DFT results

With B3LYP, we obtain for Ca2Li2STeF2 (P4mm) an onset energy of strong light absorption (abs. coeff. 10/μm) of 4.963 eV, an optical reflectance for 589 nm light of 12.47 %, a RI at 589 nm of 2.092, an extinction coefficient κ (λ = 589 nm) of 0.000, a RI at 193 nm of 2.691 and an extinction coefficient κ (λ = 193 nm) of 1.406.
Calculations on C3H3BrO2 (Cmc2_1, no. 36) (at 1 GPa) with DD-r2SCANH yield an onset energy of strong light absorption (abs. coeff. 10/μm) of 5.553 eV, an optical reflectance for 589 nm light of 7.853 %, a RI at 589 nm of 1.779, an extinction coefficient κ (λ = 589 nm) of 0.000, a RI at 193 nm of 1.326 and an extinction coefficient κ (λ = 193 nm) of 0.952.